Computed values

α-cristobalite SiO2(101) with 4.9 single silanols per nm², O atom (in C12H29HfO4; bonded to H, C and Hf; donating an H bond to O) of reacted Hf(OiPr)4 (turned into C12H29HfO4 (with H from the slab, on O)), coverage 0.61 per nm² by PBEsol ΔSCF on r2SCAN+rVV10 geometries (remark: its lab check passed, but had no case like this; other products may be lower) → O 1s binding energy (referenced to the vacuum level of the adsorbate-free surface, calibrated to one measured line) 538.40 eV, XPS chemical shift of O 1s from the substrate component 0.45 eV
bare (1̄11) surface of monoclinic HfO₂, surface O atom (bonded to 2 Hf, and to W of the adsorbate; level with the adsorbate-free surface's top heavy atom) beside intact adsorbed WF6, surface coverage 0.76 nm⁻² by HSE06 ΔSCF on r2SCAN+rVV10 geometries (remark: its lab check passed, but had no case like this; at best metastable, as a reacted form is lower) → O 1s binding energy (referenced to the vacuum level of the adsorbate-free surface, calibrated to one measured line) 536.80 eV, XPS chemical shift of O 1s from the substrate component 1.31 eV